Simulation summary

We ran PET-MAD-S 1.6 (machine-learned potential) on Zr2TiN in P63/mmc and found that its formation enthalpy is -0.92 eV per atom.
When NbSiC2 in P3m1 is calculated with r²SCAN, the formation enthalpy is -0.06 eV per atom.